Calculated properties

Calculations on a Ca–Mg defect pair (CaAl–MgAl) in wurtzite aluminium nitride (P63mc) (charge +1, spin 3/2, about Cs symmetry, nucleus: Al with 4 N at 1.86 to 1.91 Å, 3.91 Å from the atom with the most spin, mean of 2 alike) with PBEsol on HSE06 geometries (remark: a state with opposed spins is lower; the ground state is unsure; the isotropic part lacks core polarization) yield a ²⁷Al Fermi contact coupling A_iso of -6.08 MHz and a b(²⁷Al) = (A∥ − A_iso)/2 of 0.18 MHz.
With HSE06, we obtain for Si on C's site near the interface of SiO2 on 4H-SiC(11-20) (6.8 Å into the 4H-SiC from interface 1, at a site bonded to 4 Si) (remark: one site in one model) an integrated spin density in charge state +1 of 1 μB, a shortest bond length of the Si atom, to Si, charge state +1 of 2.161 Å, a net atomic charge on the Si atom from IAO population analysis, charge state +1 of -0.12 e and a maximum Hirshfeld spin moment on a single atom (Si), charge state +1 of 0.23 μB.
With RPBE//r2SCAN+rVV10, we obtain for the etch step (*NH)2(*O)SiF + HF(g) + NH3(g) → (*NH)(*O)SiF2 + *NH2 + NH3(g) (HF breaking the Si-N back bond, with NH3 as the proton's relay) on a-Si2N2O (1.7 NH2 nm⁻², 3.4 OH nm⁻², 3.4 NH nm⁻²) (at the Si that starts bonded to F at 1.59, O at 1.64, N at 1.69 and N at 1.71 Å, whose 1.71 Å bond breaks, 1.18 nm² cell) (remark: not checked against measurements; a proton is already shared or passed in the adsorbed state; one patch of a glass that a learned potential made; one site of one small amorphous model; the surface is metastable, as it has a lower form) a co-adsorption energy of the two reactant molecules (negative if bound) of -0.84 eV.
With r2SCAN+rVV10, we obtain for one Au atom on free-standing graphene with a four-atom hole (one C and its three neighbours) whose 6 rim atoms each carry one H (at the transition state for passing through) (remark: the highest hop lies on one face, not in the crossing) a nearest-neighbor Au–H distance of 2.18 Å.